Calculated properties

When Ag3PbF6 (R-3) is calculated with r²SCAN, the atomic volume is 17.0 Å3/atom.
When GdIr2Ga2 (P4/nmm) is calculated with r²SCAN (remark: the magnetic order is undecided), the magnetic moment per atom is 1.43 μB/atom.
When MoSn2 (I4/mmm) is calculated with r²SCAN, the formation enthalpy is 0.17 eV per atom.
We ran AMSET without the carriers' screening of phonons (r2SCAN's bands fitted to HSE06's, with spin-orbit coupling) on Ba2ZnSb2 (Ibam) and found that its electron mobility at 600 K (AMSET) is 9 cm²/Vs, its maximum n-type power factor at 600 K (AMSET) is 10.8 μW/(cm K²), its thermoelectric power from AMSET for 10¹⁹ electrons/cm³ at 600 K is -423 uV/K, its maximum n-type thermoelectric figure of merit at 600 K for an assumed κL is 0.43, its AMSET electron mobility along the second-best axis at 600 K is 7 cm²/Vs and its polar optical phonon scattering rate of electrons in the pure crystal at 600 K is 217.5 per ps.
When KCrV2O7 (P2/c, No. 13) is calculated with Boltzmann equation in r2SCAN+U, the off-diagonal share of the phonon thermal conductivity at 300 K in an r2SCAN+U BTE calculation is 9.97 % and the mean relative phonon linewidth at 300 K (BTE, r2SCAN+U) is 1.76 %.
We ran r²SCAN on WRh2Zn (Fm-3m, No. 225) (remark: the magnetic order is undecided) and found that its magnetic moment per atom is 0.25 μB/atom.
When ZnAlSbTe (Pmn2_1, No. 31) (temperature: 600, bands: hse06, carriers: holes, doping: 19) is calculated with perturbation theory (r2SCAN), the ε∞ (AMSET input) is 9.0.
When ScAsTe (Pnma) is calculated with r2SCAN+D4, the mass per unit volume is 6.17 g cm⁻³ and the decomposition energy ΔEd (compound minus competing phases) is 30 meV atom⁻¹.
When EuBr2 (Pnnm, No. 58) is calculated with r²SCAN, the magnetic moment per atom is 2.33 μB/atom.
We ran r²SCAN on CuGeF6 (P-1) and found that its mass per unit volume is 4.44 g cm⁻³, its decomposition energy ΔEd (compound minus competing phases) is -70 meV atom⁻¹ and its E_coh per atom is 3.97 eV per atom.
When ordered GaTe0.75S0.25 (P6_3mc, No. 186) is calculated with r2SCAN+rVV10, the bulk elastic modulus is 28 GPa.
We ran r2SCAN+rVV10 on VS2Br2 (P-1, No. 2) and found that its phonon mean free path at 50% cumulative lattice thermal conductivity at 300 K (BTE, r2SCAN) is 38.5 nm, its 4ph scattering rate Γ_4ph normalised by the total rate for heat-carrying modes at 300 K (BTE with r2SCAN force constants) is 4.6 % and its ΔκL/κL from natural to isotopically pure composition (r2SCAN+vdW, 300 K) is 0.49 %.
We ran r2SCAN with independent particles and HSE06's gap on SiSe (Cmc2_1, No. 36) and found that its spread in the absorption edge across light polarizations is 1.23 eV, its independent-particle electronic dielectric constant is 7.74, its theoretical maximum solar cell efficiency for a film 30 nm thick is 7.57 % and its absorption coefficient at 589 nm is 4.89 per μm.
We ran r2SCAN+rVV10 on the InSiS3(1-10) surface (P1, No. 1) (remark: may be polar) and found that its surface energy per unit area is 0.53 J m-2.
When the ordered TbTe0.25S0.75(10-11) surface (P6_3/mmc, No. 194) is calculated with r2SCAN+rVV10, the surface energy per unit area is 1.17 J m-2.
When BiAsTe3 (P2_1/m, No. 11) is calculated with optB86b-vdW, the formation enthalpy is -0.07 eV per atom.
We ran r²SCAN on RbNdTe4 (P4/nbm, No. 125) and found that its lattice contribution to the thermal conductivity at 300 K, maximized over direction (Boltzmann equation, r2SCAN functional) is 1.41 W/mK.
When ordered Hg0.4Cd0.4Zn0.2Se (I-4m2, No. 119) is calculated with r2SCAN+rVV10, the mass per unit volume is 6.60 g cm⁻³, the decomposition energy ΔEd (compound minus competing phases) is 23 meV atom⁻¹ and the E_coh per atom is 2.47 eV per atom.
When Gd4Te7 (P-42m) is calculated with r²SCAN, the shear modulus is 32 GPa and the Young's modulus (Y) is 80 GPa.
When FeNi7 (P4/mmm, No. 123) is calculated with r²SCAN, the magnetic moment per atom is 0.99 μB/atom.
We ran vdW-DF3-opt2 on ZrS5 (Cmcm, No. 63) and found that its formation enthalpy is -0.76 eV per atom.
We ran r²SCAN on LaV3O9 (P2_1/m, No. 11) and found that its atomic volume is 13.3 Å3/atom.
When Na2W2O7 (P-1, No. 2) is calculated with r²SCAN, the optical dielectric constant calculated with r2SCAN is 3.49.
When Cd2SiO4 (Pnma, No. 62) (temperature: 300) is calculated with HSE06, the c-axis κl at T = 300 K obtained by solving the BTE at the HSE06 level is 3.37 W/mK.